Ba7(CN2)3F8 (space group #12) by r2SCAN -> net magnetic moment μ 0.00 μB/atom
Rb2LiVO4 (space group #36) by r²SCAN+rVV10 -> net magnetic moment μ 0.00 μB/atom